Calculated properties

the gas-phase reaction NbH3Cp2 → NbHCp2 + H2 was studied in r²SCAN+rVV10//PBE0-D3(BJ) (remark: not checked against measurements), where its reaction enthalpy at 298 K equals 90.4 kJ mol⁻¹. Within r²SCAN-D4//PBE0-D3(BJ), the gas-phase reaction TiCl3(NHiPr) → TiCl3(NH2) + propene (remark: not checked against measurements) is found to have a reaction enthalpy at 298 K of 88.8 kJ mol⁻¹.